First-principles data

Q: What does HLE17 give for the (11-20) surface plane of Na<sub>3</sub>LaCl<sub>6</sub> (sodium lanthanum chloride) in R-3 (14.0 Å film)?
A: The ionization potential (IP) is 8.34 eV.

Task: estimate the r2SCAN result for a 2D sheet of PtSSe (remark: doubtful).
Answer: ionization potential (IP) 6.65 eV

Q: What does rVV10 give for a 2D sheet of InGaSe<sub>3</sub> (indium gallium selenide) in P2<sub>1</sub>/m (1 layer) (remark: doubtful)?
A: The ionization potential (IP) is 5.82 eV.

Q: What does HSEsol+SOC give for the Pb<sub>6</sub>S<sub>5</sub>Te (110) surface in P2/m (7.3 Å film)?
A: The ionization potential (IP) is 5.54 eV.